We ran r2SCAN with HSE06 band edges on S on O's site in aragonite CaCO3 (Pnma) (site 4c at 0.1 0.25 0.58) (remark: further charges may be stable) and found that its PL FWHM (300 K, electron capture, initial charge +1) is 0.72 eV.
We ran r2SCAN with HSE06 band edges on Co on Zn's site in ZnP2S6 (C2/c) (remark: further charges may be stable) and found that its emission FWHM at 300 K for hole capture in charge state -1 is 0.33 eV.
When interstitial O in Ca6SnO8 (calcium tin oxide) (Fm-3m) is calculated with r2SCAN with HSE06 band edges, the emission FWHM at 300 K for hole capture in charge state -1 is 0.86 eV.
We ran r2SCAN with HSE06 band edges on Li incorporated on the Mg sublattice in Mg6TiO8 (magnesium titanium oxide) (Fm-3m) (remark: further charges may be stable) and found that its PL FWHM (300 K, electron capture, initial charge 0) is 0.76 eV.
We ran r2SCAN with HSE06 band edges on interstitial Si in triclinic CaSi2O5 and found that its PL FWHM (300 K, electron capture, initial charge +3) is 0.90 eV.
When Cr incorporated on the Sr sublattice in Sr4Se3S (R-3m) (multiplicity 6, Wyckoff letter c, fractional position 0, 0, 0.13) is calculated with r2SCAN+rVV10 with HSE06 band edges, the PL FWHM (300 K, electron capture, initial charge +1) is 0.52 eV.
We ran r2SCAN with HSE06 band edges on K on Sc's site in KScO2 (R-3m) (remark: further charges may be stable) and found that its PL FWHM (300 K, electron capture, initial charge -1) is 0.64 eV.
We ran r2SCAN with HSE06 band edges on S on N's site in Ba3P6O6N8 (P-3) (site 6g at 0.02 0.33 0.4) and found that its emission FWHM at 300 K for hole capture in charge state -1 is 0.78 eV.
We ran r2SCAN+rVV10 with HSE06 band edges on Co incorporated on the Cu sublattice in Cu2Al2Te3S (C2) (remark: further charges may be stable) and found that its PL FWHM (300 K, electron capture, initial charge +1) is 0.23 eV.
When Zr incorporated on the Sc sublattice in zircon-type ScPO4 (I41/amd) is calculated with r2SCAN with HSE06 band edges, the emission FWHM at 300 K for hole capture in charge state 0 is 0.63 eV.
When Sb incorporated on the Ge sublattice in Ca2GeO4 (Pnma) is calculated with r2SCAN with HSE06 band edges, the emission FWHM at 300 K for hole capture in charge state 0 is 0.80 eV.
When Cr incorporated on the Ge sublattice in γ-Ge3N4 (Fd-3m) (8a site at (0.12, 0.12, 0.12)) is calculated with r2SCAN with HSE06 band edges (remark: further charges may be stable), the PL FWHM (300 K, electron capture, initial charge +2) is 0.53 eV.
When As on the Al site in Al2SbAs (I-42d) is calculated with r2SCAN+rVV10 with HSE06 band edges, the PL FWHM (300 K, electron capture, initial charge +1) is 0.22 eV.
We ran r2SCAN with HSE06 band edges on P on S's site in NaErS2 (R-3m) and found that its PL FWHM (300 K, electron capture, initial charge 0) is 0.40 eV.
When interstitial F in YOF (Pnma) is calculated with r2SCAN with HSE06 band edges (remark: further charges may be stable), the PL FWHM (300 K, electron capture, initial charge 0) is 0.75 eV.
When La incorporated on the Ca sublattice in CaTi2O5 (calcium titanium oxide) (Pbam) is calculated with r2SCAN with HSE06 band edges (remark: further charges may be stable; Its formation energy is below zero at every Fermi level, so either the crystal takes up this defect in bulk, or a competing phase that would limit it isn't listed), the emission FWHM at 300 K for hole capture in charge state 0 is 0.54 eV.
We ran r2SCAN+rVV10 with HSE06 band edges on Co incorporated on the Sn sublattice in Cs2CdSn3Se8 (cesium cadmium tin selenide) (P212121) (4a site at (0.23, 0.43, 0.98)) and found that its PL FWHM (300 K, electron capture, initial charge +1) is 0.38 eV.
When interstitial Ta in cubic Sc2O3 (Ia-3) is calculated with r2SCAN with HSE06 band edges, the PL FWHM (300 K, electron capture, initial charge +5) is 0.63 eV.
When the N vacancy in ThNBr (P4/nmm) is calculated with r2SCAN+rVV10 with HSE06 band edges (remark: further charges may be stable), the emission FWHM at 300 K for hole capture in charge state +1 is 0.44 eV.
We ran r2SCAN with HSE06 band edges on Ca incorporated on the Y sublattice in YF3 (yttrium fluoride) (P63/m) (remark: further charges may be stable) and found that its PL FWHM (300 K, electron capture, initial charge 0) is 1.03 eV.
When F on O's site in Ca3Al3NbSi2O14 (P321) (site 2d at 1/3 2/3 0.78) is calculated with r2SCAN with HSE06 band edges (remark: further charges may be stable), the emission FWHM at 300 K for hole capture in charge state 0 is 0.76 eV.
We ran r2SCAN with HSE06 band edges on F incorporated on the O sublattice in orthorhombic YAlO3 (on the 8d position, fractional coordinates 0.21, 0.54, 0.71) and found that its emission FWHM at 300 K for hole capture in charge state 0 is 0.67 eV.
We ran r2SCAN with HSE06 band edges on Al vacancy in Y4Al2O9 (P21/c) (site 4e at 0.09 0.68 0.38) and found that its PL FWHM (300 K, electron capture, initial charge -2) is 0.75 eV.
When interstitial S in wurtzite ZnS (P63mc) is calculated with r2SCAN with HSE06 band edges, the emission FWHM at 300 K for hole capture in charge state -2 is 0.55 eV.
We ran r2SCAN with HSE06 band edges on Mg on the Ta site in trirutile MgTa2O6 (remark: further charges may be stable) and found that its PL FWHM (300 K, electron capture, initial charge -2) is 0.83 eV.
We ran r2SCAN with HSE06 band edges on Mg on the Sn site in dolomite-type MgSn(BO3)2 (remark: further charges may be stable) and found that its PL FWHM (300 K, electron capture, initial charge -1) is 0.87 eV.
When the O vacancy in SrCa4O5 (strontium calcium oxide) (C2/m) (multiplicity 2, Wyckoff letter c, fractional position 0, 0, 0.5) is calculated with r2SCAN with HSE06 band edges (remark: further charges may be stable), the PL FWHM (300 K, electron capture, initial charge +2) is 0.56 eV.
When Eu incorporated on the Li sublattice in Li2HfF6 (lithium hafnium fluoride) (P-31m) is calculated with r2SCAN with HSE06 band edges, the emission FWHM at 300 K for hole capture in charge state +1 is 0.76 eV.
When Cl on O's site in CuNbO3 (C2/m) (site 4i at 0.32 0 0.98) is calculated with r2SCAN with HSE06 band edges (remark: further charges may be stable), the emission FWHM at 300 K for hole capture in charge state 0 is 0.42 eV.
We ran r2SCAN with HSE06 band edges on the Te vacancy in ScAlTeO6 (P-31c) (remark: further charges may be stable) and found that its PL FWHM (300 K, electron capture, initial charge -1) is 0.70 eV.
When the O vacancy in MgO (magnesium oxide) is calculated with HSE06 (remark: further charges may be stable), the emission FWHM at 300 K for hole capture in charge state 0 is 0.73 eV.
We ran r2SCAN with HSE06 band edges on Ni incorporated on the Ta sublattice in orthorhombic Ta3N5 (on the 8f position with (x, y, z) = (0, 0.13, 0.56)) (remark: further charges may be stable) and found that its emission FWHM at 300 K for hole capture in charge state -2 is 0.43 eV.